First-principles data

Calculations on orthorhombic CuZnPdO$_{4}$ (Imma) with r2SCAN and HSE06 yield a high-frequency dielectric constant of 5.80, a lattice contribution to the permittivity ε$_{latt}$ of 4.33, an index of refraction of 2.41, a birefringence of 0.379, a reflectivity below the band gap of 0.171 and an electronic polarizability volume of 11.2 Å³ per formula unit.